Simulation summary

iron cobalt germanide (FeCo5Ge3) (space group P63/mcm, #193) / r2SCAN / formation energy from the elements: 0.01 eV/atom
disodium tellurate (space group Pbcn, #60) / r2SCAN / formation energy from the elements: -1.55 eV/atom [experimental value: Na2TeO4 (phase not stated): formation enthalpy -1.94 eV/atom (298 K)]
wurtsalt ZnZrN2 (space group P3m1) / SCAN / formation energy from the elements: -1.12 eV/atom
GeSb3S6 (space group Cmc21, #36) / r2SCAN+rVV10 / formation energy from the elements: -0.26 eV/atom